rock-salt YN in Fm$\bar{3}$m, cubic; HSE06; magnetization M: 0.00 Bohr magnetons per atom
CaSnGeO$_5$ in P$\bar{1}$, triclinic; r²SCAN; average volume per atom: 12.8 Å3/atom
tetragonal MoSi$_2$; r²SCAN; bulk modulus: 220 GPa [expt.: bulk modulus 210 GPa]
CuGeAsSe in R3m; r2SCAN+rVV10; formation energy: -0.18 eV per atom
Nd-Mg-Co compound Nd$_4$Mg$_3$Co$_2$ in P2/m, monoclinic; r²SCAN; bulk modulus: 41 GPa
monoclinic InVO$_4$ in C2/m, monoclinic; HSE06; magnetization M: 0.00 Bohr magnetons per atom
Sc$_2$AsS(10$\bar{1}$4) in R$\bar{3}$m, rhombohedral; RPBE (remark: on (10−14), next to Sc); RPBE energy barrier for dissociative chemisorption of H$_2$(g): 1.62 eV; DFT-RPBE transition state energy for dissociative chemisorption of H$_2$: 1.62 eV; RPBE dissociative adsorption energy of H$_2$ (adjacent fragments): 1.29 eV
Ag$_2$SnSe$_2$S in Cmc2$_1$, orthorhombic; DD-RSH-CAM; bandgap calculated with the DD-RSH-CAM functional: 1.18 eV
ZrPdAs in Pmmn, (011) surface; r²SCAN; surface energy: 1.55 J/m^2
ZnGeTeO$_6$ in P312, trigonal; DD-r2SCANH with spin-orbit coupling; excess of the smallest direct bandgap over the fundamental bandgap at the DD-r2SCANH level: 0.12 eV
MnGa$_7$Si$_8$O$_{28}$ in P1, triclinic; r²SCAN; G: 69 GPa; tensile modulus: 176 GPa
chalcopyrite AgAlTe$_2$; r2SCAN+rVV10; D$_{calc}$: 5.36 g/cc; E$_{hull}$ (compound itself excluded from the hull): -32 meV/atom; atomisation energy per atom: 3.38 eV per atom